LC-ωPBE-D3(BJ)/SMD//B3LYP-D4 run on aqueous Si-Ge scission with NH2O⁻ as the etching species (SiH2(GeH3)-GeH3 cluster for SiGe), explicit solvation by 3 further H2O, 1 mol dm⁻³ etchant, by an associative mechanism (remark: this method missed its lab check; the change with temperature is unreliable; ωB97M-V's barriers for Ge and SiGe are far above those from measured etch rates) finished: log10 of the Eyring rate per bond in s⁻¹ (80 °C, 1 mol/L of etchant) = 0.3
ωB97M-V/C-PCM//B3LYP-D4 run on Ge(GeH3)2(SiH3)-H + H2O (aqueous Ge-H cleavage, SiGe cluster model), 3 additional explicit water molecules, pure water, direct pathway without an adduct (remark: this method missed its lab check; the change with temperature is unreliable; ωB97M-V's barriers for Ge and SiGe are far above those from measured etch rates) finished: log10 of the Eyring rate per bond in s⁻¹ (80 °C, in pure water) = -20.0, log10 of the Eyring rate per bond in s⁻¹ (160 °C, in pure water) = -15.5
LC-ωPBE-D3(BJ)/SMD//B3LYP-D4 run on aqueous cleavage of the Si-O bond of Si(CH2NH2)(OH)2-OSiH3 (a cluster model of a low-k film or a silane's monolayer) by water (helped by H3PO4), explicit solvation by 3 further H2O, 1 mol dm⁻³ etchant, by an associative mechanism (remark: this method missed its lab check; the change with temperature is unreliable) finished: log10 of the Eyring rate per bond in s⁻¹ (80 °C, 1 mol/L of etchant) = 5.7, log10 of the Eyring rate per bond in s⁻¹ (160 °C, 1 mol/L of etchant) = 6.8
LC-ωPBE-D3(BJ)/SMD//B3LYP-D4 run on aqueous reaction of H3PO4 with Si(NH2)(OH)2–NH2 (a molecular model of silicon nitride) to cleave the Si–N linkage, explicit solvation by 3 further H2O, 1 mol dm⁻³ etchant, by an associative mechanism (remark: this method missed its lab check; the change with temperature is unreliable; ωB97M-V's Si-N barriers are far below those from measured etch rates) finished: log10 of the Eyring rate per bond in s⁻¹ (80 °C, 1 mol/L of etchant) = 7.0, log10 of the Eyring rate per bond in s⁻¹ (160 °C, 1 mol/L of etchant) = 8.4
DLPNO-CCSD(T)/CBS//B3LYP-D4 plus ωB97M-V/SMD solvation run on splitting of SiF3-OSiH3 (model cluster for SiO2) at its Si–O bond by aqueous HF with two etchant molecules taking part, with 3 extra water molecules treated explicitly, 1 mol L⁻¹ preassembled etchant, via an associative pathway (remark: this method missed its lab check; the change with temperature is unreliable) finished: log10 of the Eyring rate per bond in s⁻¹ (80 °C, 1 mol/L of preassociated etchant) = 4.9
LC-ωPBE-D3(BJ)/SMD//B3LYP-D4 run on aqueous Ge-Si scission with HF2⁻ as the etching species (Ge(SiH3)(OH)2-SiH3 cluster for SiGe), 1 further explicit water, etchant at 1 mol/L, associative path (remark: this method missed its lab check; the change with temperature is unreliable; rough, as its top isn't a saddle; with so few waters the separated reactants lie too high, so the etchant seems too reactive; ωB97M-V's barriers for Ge and SiGe are far above those from measured etch rates) finished: log10 of the Eyring rate per bond in s⁻¹ (80 °C, 1 mol/L of etchant) = -10.7
ωB97M-V/C-PCM//B3LYP-D4 run on the aqueous cleavage of the Si-N bond of Si(NHSiH3)2(OH)-NHSiH3 (a cluster model of silicon nitride) by water (helped by NH4⁺), 3 further explicit waters, etchant at 1 mol/L, associative path (remark: this method missed its lab check; the change with temperature is unreliable; ωB97M-V's Si-N barriers are far below those from measured etch rates) finished: log10 of the Eyring rate per bond in s⁻¹ (80 °C, 1 mol/L of etchant) = -2.0
r2SCAN-D4/SMD//B3LYP-D4 run on aqueous oxidation of the Si-Si bond of SiF-Si under the dimer of a nine-atom cage cut from Si(100) and capped with H (a cluster model of silicon) by H2O2, microsolvated by 3 additional H2O, c(etchant) = 1 mol/L, oxidation in multiple steps (remark: this method missed its lab check; the change with temperature is unreliable) finished: log10 of the Eyring rate per bond in s⁻¹ (80 °C, 1 mol/L of etchant) = 2.8